DFT results

KCeP4O12 in P21; HSE06; calculated direct band gap 4.87 eV
V6IrAl in Pm-3; r²SCAN; V 3d PDOS per atom integrated over occupied states 4.0; E_F-referenced center of mass of the occupied V 3d partial DOS -1.70 eV; Ir 5d PDOS per atom integrated over occupied states 7.8; E_F-referenced center of mass of the occupied Ir 5d partial DOS -3.99 eV; Al 3p PDOS per atom integrated over occupied states 2.6; E_F-referenced center of mass of the occupied Al 3p partial DOS -2.94 eV
Cs3TiBr6 in C2/c; r2SCAN+U+rVV10; linear pressure coefficient of E_g -16.2 meV/GPa; calculated hydrostatic deformation potential of the gap (dE_g/dlnV) 0.14 eV; calculated volume deformation potential of the minimum direct band gap -0.08 eV; relative change in magnetic moment per unit volumetric strain, (dM/M)/(dV/V) 0.03; K 8.8 GPa
MnGa2Al6 in P-62m; r²SCAN; bare Drude plasma energy 6.28 eV; minimum Drude plasma frequency over polarization directions 5.60 eV; energy of the lowest-lying plasmon 16.16 eV; negative of the ratio of the real to the imaginary part of the permittivity at 633 nm 0.35; solar absorptance of an opaque sample 25 %; light transmittance τ_v of a 10 nm layer 6 %